Simulation summary

## cobalt–thallium neutral-atom pair in isolation, lowest state found, E(AB) − E(A) − E(B)
scalar-relativistic ωB97M-V results
remark: not checked against measurements
potential energy of interaction with the atoms 0.35 Å apart: 7770.6 eV
potential energy of interaction with the atoms 0.4 Å apart: 5297.6 eV
potential energy of interaction with the atoms 0.45 Å apart: 3740.5 eV
potential energy of interaction with the atoms 0.5 Å apart: 2702.4 eV
potential energy of interaction with the atoms 0.6 Å apart: 1441.2 eV
potential energy of interaction with the atoms 0.7 Å apart: 798.7 eV

## amorphous InGaZnO4 (cooled at 270 K/ps), O atom (bonded to 3 In and 1 Zn at 2.05 to 2.24 Å), defect-free, quenched sample 8
r2SCAN with semicore states results
remark: such values missed their lab check; a learned potential made the glass; the sign means little, as η is near 1
¹⁷O NMR quadrupolar coupling parameter C_Q: -2.41 MHz

## elementary step RhO(CH$_2$CHCH$_2$)* + * → RhO* + CH$_2$CHCH$_2$* on Rh(211)
RPBE//rev-vdW-DF2 results
remark: this method puts whole depositions too far uphill
reaction energy at infinite separation of the adsorbed species: -0.65 eV

## ZnTe (F-43m, #216), Ag_Zn at the (111) CTB, rotational twin, charge state -1
r2SCAN meta-GGA results
Bader charge on Ag at the site closest to the fault plane: 0.12 e
nearest-neighbour distance of Ag at the site closest to the fault plane: 2.745 Å
Bader charge of Ag far from the fault: 0.12 e
shortest bond length of Ag in the bulk-like region away from the fault: 2.74 Å

## α-cristobalite SiO2(101) with 4.9 single silanols per nm², O atom (in C4H13N2OSn; bonded to H and Sn; accepting an H bond from O, donating an H bond to O) of the adsorbed product of the step O-Sn(NMe2)3* + H2O → O-Sn(NMe2)2(OH)* + HNMe2 (earlier: Sn(NMe2)4 binds at O-H and loses NMe2 as HNMe2), coverage 0.61 per nm²
HSE06 ΔSCF on r2SCAN+rVV10 geometries results
remark: not checked against measurements; the product may have lower forms
O 1s binding energy shift relative to O bonded to 2 H in gas-phase H$_2$O: -2.15 eV

## iron–technetium neutral-atom pair in isolation, lowest state found, impact parameter b = 0, vs. E$_{cm}$
scalar-relativistic r2SCAN results
remark: not checked against measurements; r2SCAN's free Tc atom has a configuration that isn't the lowest in CCSD(T)
internuclear separation at closest approach for E = 1 eV: 1.614 Å
internuclear separation at closest approach for E = 3 eV: 1.525 Å
internuclear separation at closest approach for E = 10 eV: 1.379 Å
internuclear separation at closest approach for E = 30 eV: 1.211 Å
internuclear separation at closest approach for E = 100 eV: 0.997 Å

## gas-phase dissociation ZrCp(NMe2)2⁺ → ZrCp(NMe2)⁺ (rearranged) + NMe2
ωB97M-V//ωB97X-D3(BJ) results
remark: not checked against measurements
energy of dissociation at 0 K: 3.79 eV

## a-Al$_2$O$_3$ with an OH site density of 7.2 sites/nm², reaction O-H* + InCp → O-In* + CpH (InCp = (cyclopentadienyl)indium), cell footprint 1.11 nm²
optB88-vdW//r2SCAN+rVV10 results
remark: not checked against measurements; one patch of a glass that a learned potential made; the slab has a lower form
final-state energy with products adsorbed, relative to reactants at infinite separation: -1.03 eV
reaction energy from the separated reactants to the separated products: -0.46 eV
desorption energy of the gaseous by-product: 0.57 eV

## N/RuAl(100) (Al-terminated surface), N adlayer at 5.6 at./nm² (4 at./cell), energetically preferred site of the most weakly held atom, rest of the layer still on the surface
rev-vdW-DF2 results
ν$_{min}$(N) (lowest of 3 modes, fixed host): 340 cm-1
wavenumber ν̃ of the second highest of three localised nitrogen vibrations in a static lattice: 395 cm-1
N vibrational frequency (highest of three modes, frozen lattice): 836 cm-1

## gas-phase dissociative ionization e⁻ + HfCl(OMe)2 → Hf(OMe)2 + Cl⁺ + 2 e⁻
r2SCAN-D4//ωB97X-D3(BJ) results
remark: not checked against measurements
0 K thermochemical limit for the reaction: 18.65 eV

## the reaction CH2C* → CH2* + C* on Si-terminated CoSi2(111)
optB88-vdW//rev-vdW-DF2 results
remark: not checked against measurements; the surface itself rearranges
reaction energy at infinite separation of the adsorbed species: 0.86 eV

## AlMe2Cl adsorbed on Ge(100)-(2×1), with one H on each dimer atom, coverage 0.78 per nm², intact
RPBE-D3//r2SCAN+rVV10 results
remark: not checked against measurements; counts from the monomer, though the vapour can be largely dimers
adsorption energy, negative when adsorption is favourable: -0.60 eV